Computed values

Bi1 Sb1 Sn1 Te4 [R3m, rhombohedral], Zn<sub>Bi</sub>, 1/4 substitution | rev-vdW-DF2 | cell parameter a 4.361 Å | c-axis length 41.77 Å | mean dopant-site bond length (CN = 6) 3.238 Å | relative change in volume per atom -1.756 %
TaNb2Al9 [Immm], neutral H interstitial, 36-atom cell, from the pure elements | SevenNet-0 (machine-learned potential) | defect formation enthalpy ΔH<sub>f</sub> 0.39 eV
Fe5 Ni2 [C2/m, monoclinic], (100) surface, film thickness 8.2 Å | DFT (r2SCAN) | density of electronic states g(E) within roughly 0.2 eV on either side of the Fermi level 0.816 states/eV per atom | spin polarization near the Fermi level -68.07 % | largest single-site spin moment (m<sub>max</sub>) 2.896 μ_B
wurtzite GaN [P63mc], (10-10) surface, 8.3 Å film | DFT (r2SCAN) | valence band maximum below the vacuum level 5.88 eV; vs experiment: GaN (P63mc): ionisation energy 7.5 eV (p-type; sum of electron affinity and band gap)
Pt3 Se5 Te1 [P3m1, trigonal], Bi<sub>Se</sub> (site 3 of 5), 1/20 substitution | PBE+D3(BJ) | cell parameter a 3.833 Å | c-axis length 14.68 Å | mean dopant-site bond length (CN = 3) 2.759 Å | relative change in volume per atom 1.506 %
Ta1 W1 [Pm-3m, cubic], neutral V<sub>W</sub>, Ta-rich environment, 32 atoms per supercell | DFT (PBE) (remark: doubtful) | defect formation enthalpy ΔH<sub>f</sub> 2.89 eV
phenacite-type Ge<sub>3</sub>N<sub>4</sub>, Sb<sub>Ge</sub>, 1/12 substitution | PBE+D3(BJ) | computed maximum gap around the Fermi energy 1.304 eV | computed electronic gap between occupied and empty levels 0.000 eV
Ag2 Na1 [P6/mmm, hexagonal], In<sub>Ag</sub>, 1/18 substitution | PET-OMat-S (machine-learned potential) | substitution energy -0.29 eV